Simulation summary

formula  symmetry  system  method  remark  formation energy [eV]
HfAuCu4  F-43m  neutral Cu vacancy, 24-atom cell, from the pure elements  r2SCAN meta-GGA  -  1.0
TiMo3Te8  P-6m2, no. 187  neutral vacancy on the Te sublattice (site 1 of 4), 36-atom supercell, referenced to the pure elements  PET-OMAD-S (machine-learned potential)  doubtful: it includes the strain energy of another functional's geometry  2.3
CrTiWN3  P3m1  neutral Cr-on-W antisite, 24-atom cell, from the pure elements  DFT (PBEsol)  -  -0.3
Mn4AlSnC2  P-6m2, no. 187  neutral vacancy on the C sublattice, 32-atom supercell, referenced to the pure elements  r2SCAN meta-GGA  not the ground state  0.5
MgSc4Ag5  P4/mmm, no. 123  neutral vacancy on the Ag sublattice (site 2 of 3), 40-atom supercell, referenced to the pure elements  r2SCAN meta-GGA  -  1.2
HfTaS2Te2  P3m1, no. 156  neutral vacancy on the Te sublattice (next to 3 Ta), 24-atom supercell, referenced to the pure elements  rVV10  -  1.5
Si5C  P2/m, no. 10  neutral native Si interstitial, 24-atom cell, Si-rich growth conditions  HSE06 hybrid DFT  doubtful: it includes the strain energy of another functional's geometry  1.4
BaFeAl3  Pm-3m, no. 221  neutral C interstitial, 35-atom supercell, referenced to the pure elements  AM05  doubtful: it includes the strain energy of another functional's geometry  1.7
RuPt4Pd3  I4/mmm, no. 139  neutral C interstitial, 32-atom supercell, referenced to the pure elements  r²SCAN+SOC  doubtful: it includes the strain energy of another functional's geometry  1.2
NiTeS2  R-3m  neutral Te vacancy, 28-atom cell, from the pure elements  MACE-MPA-0 (machine-learned potential)  -  -0.9
Mg2Sc3Hf  P4/mmm, no. 123  neutral vacancy on the Hf sublattice, 24-atom supercell, referenced to the pure elements  r2SCAN meta-GGA  -  2.8
YPd5Te  P4/mmm  neutral Y interstitial, 28-atom cell, from the pure elements  r²SCAN+SOC  -  -0.7
Ag2CuTiS4  I-42m, no. 121  neutral vacancy on the Ag sublattice, 40-atom supercell, referenced to the pure elements  MACE-MPA-0 (machine-learned potential)  -  1.1
HfZr12Al3  P4/mmm  neutral Zr vacancy (site 1 of 5), 32-atom cell, from the pure elements  WC  doubtful: it includes the strain energy of another functional's geometry  2.7
MgScPtCu  F-43m, no. 216  neutral vacancy on the Pt sublattice, 32-atom supercell, referenced to the pure elements  DFT (PBEsol)  -  2.7
Fe5Pt4Pd  C2/m, no. 12  neutral Pd-on-Pt antisite (next to 8 Fe and 4 Pt), 30-atom supercell, referenced to the pure elements  DFT (PBEsol)  -  0.3
Ta2MoAlN2  P4/nmm, no. 129  neutral C interstitial, 48-atom supercell, referenced to the pure elements  r²SCAN+D3(BJ)-ATM+SOC  doubtful: it includes the strain energy of another functional's geometry  1.3
CdHg2S2Se  C2, no. 5  neutral vacancy on the Se sublattice, 24-atom supercell, referenced to the pure elements  DFT-LDA  doubtful: it includes the strain energy of another functional's geometry  1.3
HfTi2AlN  Cmcm, no. 63  neutral vacancy on the Ti sublattice, 30-atom supercell, referenced to the pure elements  DFT (PBEsol)  -  3.6
ordered PtSe1.6Te0.4  P-3m1, no. 164  neutral vacancy on the Pt sublattice (site 2 of 3), 45-atom supercell, referenced to the pure elements  rVV10  -  1.8
GaAl6P7  R3, no. 146  neutral vacancy on the Al sublattice (site 2 of 2), 28-atom supercell, referenced to the pure elements  DFT (PBEsol)  doubtful  5.2
KNiAu3C6N6  P312, no. 149  neutral N-on-C antisite, 34-atom supercell, referenced to the pure elements  r²SCAN+rVV10  doubtful: it includes the strain energy of another functional's geometry  0.8
WAlN2  P3m1, no. 156  neutral vacancy on the Al sublattice (site 1 of 2), 32-atom supercell, referenced to the pure elements  DFT (PBEsol)  -  5.3
Pb3SnSSe3  P1, no. 1  neutral vacancy on the Pb sublattice (site 3 of 3), 32-atom supercell, referenced to the pure elements  HSE06 hybrid DFT  -  1.6
ordered Hg0.375Zn0.625S0.875Se0.125  P3m1, no. 156  neutral vacancy on the Zn sublattice (site 5 of 5), 48-atom supercell, referenced to the pure elements  optPBE-vdW  doubtful: it includes the strain energy of another functional's geometry  3.4
YRhPtSi2  I-4m2, no. 119  neutral vacancy on the Rh sublattice, 25-atom supercell, referenced to the pure elements  HSE06 hybrid DFT  doubtful: it includes the strain energy of another functional's geometry  2.3
Ga7P6Sb  R3m, no. 160  neutral vacancy on the P sublattice (site 4 of 6), 42-atom supercell, referenced to the pure elements  r2SCAN meta-GGA  -  3.9
ordered La3GeTe1.5S0.5  P-1, no. 2  neutral vacancy on the La sublattice (next to 1 Ge, 2 S and 3 Te), 36-atom supercell, referenced to the pure elements  DFT (PBEsol)  -  3.2
Zr3Ni2Si4  C2/m, no. 12  neutral vacancy on the Zr sublattice (12-fold site), 27-atom supercell, referenced to the pure elements  AM05  doubtful: it includes the strain energy of another functional's geometry  4.4
Cs4AuBr3  Cmmm, no. 65  neutral Au-on-Br antisite (site 2 of 2), 32-atom supercell, referenced to the pure elements  DFT (PBEsol)  -  3.6
Ga3Al4As6Sb  Imm2  neutral Ga-on-Al antisite (site 1 of 4), 28-atom cell, from the pure elements  SevenNet-0 (machine-learned potential)  -  0.3
Ti3ZnO  Cmcm  neutral Zn vacancy, 30-atom cell, from the pure elements  AM05  doubtful: it includes the strain energy of another functional's geometry  2.4